Simulation summary

When W replacing Al at the Σ3 (112) symmetric tilt boundary about [1-10] in Cu3Au-type Al3Sc (1.64 nm² per solute atom) is calculated with RPBE (remark: not checked against measurements; the solute relaxes over 1 Å off that site), the solute binding energy at the most stable site relative to a substitutional site in bulk Al3Sc, negative if bound is -0.45 eV.